Calculated properties

We ran r²SCAN ΔSCF on r²SCAN+rVV10 geometries on a P atom (bonded to 3 H, and to Al of the surface) of intact adsorbed PH3 on clean amorphous Al2O3 (coverage 0.90 per nm²) (remark: its lab check passed, but had no case like this; one small patch, and a learned potential made the glass) and found that its P 2p3/2 core-level binding energy (CLBE, from the surface's pre-adsorption vacuum level, aligned to one measured peak) is 137.97 eV.
We ran r²SCAN ΔSCF on HSE06 geometries on an added P atom (bonded to 2 O at 1.61 to 1.62 Å and 1 Si at 2.34 Å; 1.5 Å into the amorphous SiO2 from the interface) at a Si dangling bond (backed by two O and one Si) with P in place of the Si (charge 0; 1.5 Å into the amorphous SiO2 from the interface) in a stack of SiO2 layer on the (110) surface of silicon (remark: atoms' shifts narrowly missed their lab check; one small model of the interface) and found that its Si-VBM-referenced P 2p3/2 binding energy Eb with single-line calibration to experiment is 131.12 eV.
We ran RPBE ΔSCF on r²SCAN+rVV10 geometries on a P atom (bonded to 3 Cl, and to Co of the surface) of intact adsorbed PCl3 on bare CoSi2(111) slab whose topmost trilayer is Si–Co–Si (coverage 0.91 per nm²) (remark: its lab check passed, but had no case like this; at best metastable, as a reacted form is lower) and found that its EB(P 2p3/2) (EF = 0, calibrated to one experimental line) is 132.14 eV.
When an added P atom (bonded to 3 Si at 2.17 to 2.19 Å; 0.3 Å into the 4H-SiC from the interface at the C face (000-1) of 4H-SiC) at a C dangling bond (backed by three Si) with P in place of the C (charge 0; 0.3 Å into the 4H-SiC from the interface at the C face (000-1) of 4H-SiC) in a stack of SiO2/4H-SiC stack with (0001) and (000-1) interfaces is calculated with r²SCAN ΔSCF on HSE06 geometries (remark: atoms' shifts narrowly missed their lab check; one small model of the interface), the P 2p3/2 core-electron binding energy (CEBE) from the 4H-SiC VBM, with one-line calibration to experiment is 127.24 eV.
When an added P atom (bonded to 1 O at 1.65 Å and 2 Si at 2.33 Å; 0.3 Å into the Si from the Si/SiO2 interface at the channel's lower face) at a Si dangling bond (backed by two Si and one O) with P in place of the Si (charge 0; 0.3 Å into the Si from the Si/SiO2 interface at the channel's lower face) in a stack of La-doped HfO2/SiO2 on Si(001) is calculated with PBEsol ΔSCF on HSE06 geometries (remark: atoms' shifts narrowly missed their lab check; one small model of the interface), the Si-VBM-referenced P 2p3/2 binding energy Eb with single-line calibration to experiment is 129.97 eV.